DFT results

With HSE03, we obtain for rocksalt titanium(IV) carbide (+0.75% [001] uniaxial strain) a density of states within about 0.2 eV of the Fermi energy of 0.104 states/eV per atom, an energy relative to the unstrained structure of 0.819 meV per atom and a tension-positive uniaxial stress of 3.551 GPa.
With HSE06, we obtain for ZrIr2Zn (space group P4/mmm) a density of states within about 0.2 eV of the Fermi energy of 0.155 states/eV per atom and an avg. Fermi velocity v_F of 5.698 10⁵ m/s.
With optB86b-vdW, we obtain for Al2CuRu (space group R3m, no. 160) (lattice parameters set to AgCuAl2 values) a density of states within about 0.2 eV of the Fermi energy of 0.525 states/eV per atom.
Calculations on AgAlHfPd (space group F-43m, no. 216) (pressurized to 5 GPa) with r2SCAN yield a density of states within about 0.2 eV of the Fermi energy of 0.357 states/eV per atom and an avg. Fermi velocity v_F of 5.535 10⁵ m/s.
Calculations on AgNiPtZn (space group I-4m2, no. 119) (lattice parameters set to MgPtNiZn values) with LDA yield a density of states within about 0.2 eV of the Fermi energy of 0.510 states/eV per atom, an avg. Fermi velocity v_F of 5.297 10⁵ m/s and a highest spin magnetic moment among all atomic sites of 0.000 Bohr magnetons.
Calculations on Hf2Te6Ti (space group P-3m1, no. 164) (under biaxial strain of -2% in the (0001) plane) with r2SCAN+D3(BJ)-ATM yield a density of states within about 0.2 eV of the Fermi energy of 0.310 states/eV per atom, an energy relative to the unstrained structure of 7.754 meV per atom and an average in-plane stress (σ_xx + σ_yy)/2 (tensile > 0) of -1.984 GPa.
Calculations on CCrTa (space group P3m1, no. 156) (+1.5% equibiaxial strain in (11-20), other strain components zero) with r2SCAN+SOC yield a density of states within about 0.2 eV of the Fermi energy of 0.447 states/eV per atom and an avg. Fermi velocity v_F of 3.876 10⁵ m/s.
Calculations on BaCu3O4 (space group Cmmm, no. 65) (+4.5% axial strain along [001] at fixed cross-section) with PBEsol yield a density of states within about 0.2 eV of the Fermi energy of 0.332 states/eV per atom, a spin polarisation near the Fermi level of 2.13 %, a highest spin magnetic moment among all atomic sites of 0.188 Bohr magnetons and a tension-positive uniaxial stress of 2.721 GPa.
With r2SCAN, we obtain for Zr2TiRh (space group P4/mmm) a density of states within about 0.2 eV of the Fermi energy of 1.233 states/eV per atom, an avg. Fermi velocity v_F of 2.635 10⁵ m/s, a polarization-averaged intraband plasma energy of 3.968 eV, a Drude plasma frequency for light polarized in the basal plane of 4.211 eV, a Drude plasma frequency for light polarized along c of 3.430 eV and a direction-averaged ρλ of 9.610 10⁻¹⁶ Ω m².
Calculations on CdF6Na3 (space group R3, no. 146) with WC (remark: doubtful: the average over energy may be far from the value at the Fermi level itself, and can even change the other way) yield a density of states within about 0.2 eV of the Fermi energy of 1.038 states/eV per atom.
With PBEsol, we obtain for AgCa2Sn (space group P4/mmm, no. 123) a density of states within about 0.2 eV of the Fermi energy of 0.438 states/eV per atom, an isotropic shear modulus μ (Hill approximation) of 24.23 GPa, an E_VRH of 61.26 GPa, a c11 of 66.25 GPa, a c12 of 24.45 GPa and a c13 of 35.32 GPa.
With r2SCAN, we obtain for CSbSc2 (space group P63/mmc, no. 194) a density of states within about 0.2 eV of the Fermi energy of 0.289 states/eV per atom.
With PBEsol, we obtain for AgSn (space group Cmcm, no. 63) a density of states within about 0.2 eV of the Fermi energy of 0.369 states/eV per atom, an avg. Fermi velocity v_F of 10.07 10⁵ m/s, a polarization-averaged intraband plasma energy of 7.478 eV and a direction-averaged ρλ of 10.40 10⁻¹⁶ Ω m².
With AM05, we obtain for YZrIn2 (space group Fm-3m) a density of states within about 0.2 eV of the Fermi energy of 1.245 states/eV per atom and an avg. Fermi velocity v_F of 2.849 10⁵ m/s.
With r2SCAN+D3(BJ)-ATM, we obtain for Ag2Ga2LaSr (space group P-3m1, no. 164) (-1.2% [11-20] uniaxial strain) a density of states within about 0.2 eV of the Fermi energy of 0.896 states/eV per atom, an energy relative to the unstrained structure of 0.346 meV per atom and a tension-positive uniaxial stress of -0.431 GPa.
With r2SCAN+SOC, we obtain for Cu2HgIr (space group P4/mmm, no. 123) (lattice parameters set to Cu2IrZn values) a density of states within about 0.2 eV of the Fermi energy of 0.462 states/eV per atom and an avg. Fermi velocity v_F of 5.129 10⁵ m/s.
With r2SCAN+SOC, we obtain for Zn2LaS3 (space group P-3m1) a density of states within about 0.2 eV of the Fermi energy of 0.325 states/eV per atom.
In experiments on Au4Mn (I4/m), the ordered moment is 4.15 μB (for Mn). With HSE06, we obtain for Au4Mn (space group I4/m, no. 87) a density of states within about 0.2 eV of the Fermi energy of 0.241 states/eV per atom, a spin polarisation near the Fermi level of -3.90 % and a highest spin magnetic moment among all atomic sites of 4.550 Bohr magnetons.
Calculations on Nb6NiRh (space group Pm-3, no. 200) with MS-B86bl yield a density of states within about 0.2 eV of the Fermi energy of 0.791 states/eV per atom.
With PBEsol, we obtain for C2N2Nb3Ta (space group P3m1, no. 156) a density of states within about 0.2 eV of the Fermi energy of 0.500 states/eV per atom, an isotropic shear modulus μ (Hill approximation) of 181.5 GPa, an E_VRH of 456.6 GPa, a c11 of 559.5 GPa, a c12 of 201.4 GPa and a c13 of 129.1 GPa.
With LDA, we obtain for Zr2CrN (space group R-3m) (remark: doubtful: it relaxed to a cell whose proportions differ from the given one's by over 8%) a density of states within about 0.2 eV of the Fermi energy of 1.009 states/eV per atom, an avg. Fermi velocity v_F of 2.533 10⁵ m/s, a spin polarisation near the Fermi level of -23.48 % and a highest spin magnetic moment among all atomic sites of 0.631 Bohr magnetons.
With PBEsol, we obtain for IrRuW2 (space group I4/mmm, no. 139) a density of states within about 0.2 eV of the Fermi energy of 0.760 states/eV per atom, an avg. Fermi velocity v_F of 6.005 10⁵ m/s, an isotropic shear modulus μ (Hill approximation) of 170.5 GPa, an E_VRH of 439.6 GPa, a c11 of 477.9 GPa and a c12 of 293.9 GPa.
With PBEsol, we obtain for ZrAl3-type InPd3 (space group I4/mmm, no. 139) (+2% equibiaxial strain in (100), other strain components zero) (remark: doubtful: the average over energy may be far from the value at the Fermi level itself, and can even change the other way) a density of states within about 0.2 eV of the Fermi energy of 0.496 states/eV per atom.
With PBEsol, we obtain for C2HfV2 (space group R-3m, no. 166) a density of states within about 0.2 eV of the Fermi energy of 0.425 states/eV per atom, an isotropic shear modulus μ (Hill approximation) of 117.8 GPa, an E_VRH of 300.8 GPa, a c11 of 423.4 GPa, a c12 of 112.1 GPa and a c13 of 132.1 GPa.